[LDA] Cd2Zn3S5 (R3m): atomic volume = 21 Å3/atom